First-principles data

At the LDA level, a (112̄0)-cut slab of YbHg₂ (≈10-Å-thick layer) shows a work function Φ of 4.12 eV. At the PBEsol level, the (110) face of WRu₂Ga (space group #123) (6.3 Å thick) shows a work function Φ of 4.87 eV. At the TM level, the (101̄0) face of Sc₂TiB₆ (space group #191) (13.9 Å thick) shows a work function Φ of 3.56 eV. According to SG4, the (110) surface of Nb5Pt4Cu (space group P4/mmm) (3.9 Å film) has a work function Φ of 4.16 eV. According to BLYP, the (101) face of LaPdBi₂ (space group #129) (8.4 Å thick) has a work function Φ of 3.61 eV. At the HSE06 level, the (100) face of Rh₂Pt (space group #62) (8.1 Å thick) shows a work function Φ of 4.49 eV. At the r2SCAN level, the (11-20) surface of Zr3TaC2N2 (space group R-3m) (6.4 Å film) shows a work function Φ of 3.25 eV. According to WC, the (110) face of Ta₂AuAl (space group #99) (10.1 Å thick) has a work function Φ of 4.19 eV. At the HISS level, a (100)-cut slab of ScNiC₂ (~8 Å thick, outermost Ni replaced by Cu) shows a work function Φ of 4.15 eV. At the HSE06 level, the (311) surface of Au3Cu (space group Pm-3m) (6.0 Å film) shows a work function Φ of 4.81 eV. According to HISS, the (10-11) surface of IrCo (space group P-3m1) (6.6 Å film) has a work function Φ of 4.50 eV. At the PBEsol level, the (110) face of Ag₈In₃ (space group #12) (3.7 Å thick) shows a work function Φ of 4.20 eV. At the LDA+U+SOC level, a (001)-cut slab of SrMgZn (about 8 Å thick, orientation given in the ordered crystal's axes, with calcium in place of the outermost strontium) (remark: doubtful) shows a work function Φ of 2.73 eV. At the OFR2 level, the (100) surface of Pd3AsSe (space group C2/m) (15.3 Å film) shows a work function Φ of 4.72 eV. According to r2SCAN, the (010) face of HfTi₂N₂ (space group #71) (6.1 Å thick) has a work function Φ of 2.95 eV. At the SOGGA level, the (001) surface of Co3PtNi2 (space group I41/amd) (10.5 Å film) shows a work function Φ of 4.74 eV. According to PBEsol, the (0001) surface of Co2AlGe2 (space group P-3m1) (9.4 Å film) has a work function Φ of 4.70 eV. At the MS-PBEl level, the (010) face of TiV₂C₂ (space group #71) (6.0 Å thick) shows a work function Φ of 3.84 eV. According to MS-B86bl, the (001) surface of AuAg (space group Imma) (16.2 Å film) has a work function Φ of 4.49 eV. At the BEEF-vdW level, the (110) surface of NiZnAl4 (space group I41/amd) (10.2 Å film) shows a work function Φ of 4.63 eV. According to r²SCAN+SOC, the (110) surface of MgGa2 (space group I4/mmm) (6.4 Å film) has a work function Φ of 3.91 eV. At the r2SCAN level, the (112̄0) face of V₂CGe (space group #160) (4.4 Å thick) shows a work function Φ of 4.13 eV. At the r²SCAN+SOC level, the (100) face of V₃Mo₄ (space group #139) (4.6 Å thick) shows a work function Φ of 3.96 eV. At the optPBE-vdW level, the (100) face of CeAgAs₂ (space group #129) (6.1 Å thick) shows a work function Φ of 4.10 eV. At the HSE06 level, the (010) surface of Ba6PdAg5 (space group Cmmm) (16.7 Å film) shows a work function Φ of 2.28 eV. At the LDA level, the (010) surface of TiCoAl4 (space group Amm2) (5.9 Å film) shows a work function Φ of 4.16 eV. At the PBEsol level, a (010)-cut slab of ScPdAu₄ (about 9 Å thick, orientation given in the ordered crystal's axes, with zinc in place of the outermost gold) shows a work function Φ of 4.36 eV. At the mBEEF level, the (100) surface of TaRh2Al (space group I4/mmm) (6.1 Å film) shows a work function Φ of 4.70 eV. At the PBEsol level, the (010) face of α-Nb₂C (space group #62) (4.6 Å thick) shows a work function Φ of 3.67 eV. At the PBEsol level, the (101) face of β-MoNi₄ (6.0 Å thick) shows a work function Φ of 4.88 eV. According to HSE06, the (001) face of Hf₃CoGe₂ (space group #62) (5.1 Å thick) has a work function Φ of 4.11 eV. According to r²SCAN+D3(BJ)-ATM, the (101) face of ScV₂Ga₄ (space group #139) (16.0 Å thick) has a work function Φ of 4.71 eV.